DFT results

Al2Y3Ge4 in #12 | r2SCAN | stiffness coefficient c44 68.9 GPa | stiffness coefficient c55 55.4 GPa | stiffness coefficient c66 55.6 GPa | stiffness coefficient c15 11.1 GPa | stiffness coefficient c25 1.5 GPa | stiffness coefficient c35 8.2 GPa
LiFeAsO5H in #2 | r2SCAN+U | stiffness coefficient c11 150 GPa | stiffness coefficient c12 48.5 GPa | stiffness coefficient c13 37.2 GPa | stiffness coefficient c22 180 GPa | stiffness coefficient c23 60.4 GPa | stiffness coefficient c33 133 GPa
P2SeO7 in #205 | r2SCAN | stiffness coefficient c11 155 GPa | stiffness coefficient c12 33.0 GPa | stiffness coefficient c44 11.1 GPa
CuYCaS3 in #62 | r2SCAN | stiffness coefficient c44 35.4 GPa | stiffness coefficient c55 22.6 GPa | stiffness coefficient c66 35.3 GPa
Sn3In3La2 in #47 | r2SCAN | stiffness coefficient c11 82.6 GPa | stiffness coefficient c12 42.8 GPa | stiffness coefficient c13 46.5 GPa | stiffness coefficient c22 86.0 GPa | stiffness coefficient c23 41.5 GPa | stiffness coefficient c33 84.0 GPa
Hf3CeO8 in #2 | r2SCAN | stiffness coefficient c45 5.3 GPa | stiffness coefficient c46 4.9 GPa | stiffness coefficient c56 17.3 GPa
CaMg8Al4 in I4/mmm | r2SCAN | stiffness coefficient c11 93.0 GPa | stiffness coefficient c12 21.6 GPa | stiffness coefficient c13 31.0 GPa | stiffness coefficient c33 83.4 GPa | stiffness coefficient c44 25.9 GPa | stiffness coefficient c66 31.3 GPa
CoMnLaGe2 in #119 | r2SCAN | stiffness coefficient c11 171 GPa | stiffness coefficient c12 40.7 GPa | stiffness coefficient c13 61.0 GPa | stiffness coefficient c33 152 GPa | stiffness coefficient c44 82.4 GPa | stiffness coefficient c66 68.4 GPa
Ti2LaBa2O7 in #139 | r2SCAN+U | stiffness coefficient c11 259 GPa | stiffness coefficient c12 88.5 GPa | stiffness coefficient c13 77.7 GPa | stiffness coefficient c33 223 GPa | stiffness coefficient c44 49.2 GPa | stiffness coefficient c66 85.7 GPa
NbTiB3 in #63 | r2SCAN | stiffness coefficient c44 244 GPa | stiffness coefficient c55 255 GPa | stiffness coefficient c66 245 GPa
Zn23Gd6 in #225 | r2SCAN | stiffness coefficient c11 127 GPa | stiffness coefficient c12 58.1 GPa | stiffness coefficient c44 53.9 GPa
Y2CuSi3 in P6/mmm | r2SCAN | stiffness coefficient c11 244 GPa | stiffness coefficient c12 76.5 GPa | stiffness coefficient c13 48.0 GPa | stiffness coefficient c33 154 GPa | stiffness coefficient c44 74.3 GPa